Calculated properties

ordered Al₀.₂₅Ga₀.₇₅Te₀.₂₅Se₀.₅S₀.₂₅ (Pm) was studied in rev-vdW-DF2, where its average electron effective mass equals 0.22 mₑ.